DFT results

## aqueous-phase scission of the Si-C linkage by HF2⁻ in the SiF3-CH3 cluster representing an organosilicate low-κ dielectric, 3 further explicit waters, etchant at 1 mol/L, associative path
r²SCAN-D4/SMD//B3LYP-D4 results
remark: this method missed its lab check
Gibbs energy of activation at 25 °C taken as the largest increase from the reactants or any preceding minimum: 92.6 kJ mol⁻¹
common logarithm of the transition-state theory (TST) rate per bond per second in 1 molar etchant at 25 °C: -3.4